Calculations on Mn1 O4 Y1 (I41/amd) with r2SCAN+U yield a ⟨V_Bader⟩(Y) of 11.9 Å^3, a ⟨V_Bader⟩(Mn) of 7.7 Å^3 and a ⟨V_Bader⟩(O) of 14.7 Å^3. With r2SCAN+rVV10, we obtain for S4 Sb1 Sr6 (Cmcm) a ⟨V_Bader⟩(Sr) of 20.8 Å^3, a ⟨V_Bader⟩(Sb) of 57.8 Å^3 and a ⟨V_Bader⟩(S) of 36.3 Å^3. Calculations on Rb3Ca2H4F3 (Immm) with r²SCAN yield a ⟨V_Bader⟩(Rb) of 29.0 Å^3, a ⟨V_Bader⟩(Ca) of 12.7 Å^3, a ⟨V_Bader⟩(H) of 17.6 Å^3 and a ⟨V_Bader⟩(F) of 16.9 Å^3. Calculations on C8H12BClN4Se2Zn (P-1) with r2SCAN+rVV10 yield a ⟨V_Bader⟩(Zn) of 13.4 Å^3, a ⟨V_Bader⟩(B) of 2.3 Å^3, a ⟨V_Bader⟩(C) of 9.7 Å^3, a ⟨V_Bader⟩(N) of 11.4 Å^3, a ⟨V_Bader⟩(H) of 6.6 Å^3 and a ⟨V_Bader⟩(Se) of 31.5 Å^3.